Computed values

* ZrAgCuSn in F4̄3m: MACE-MPA-0 (machine-learned potential) V/N 18.5 Å³/atom